First-principles data

* NbAlN2 (P-3m1), (11-20) surface, 4.3 Å film: r²SCAN (remark: doubtful: it includes the strain energy of another functional's geometry) specific surface energy 2.63 J m⁻²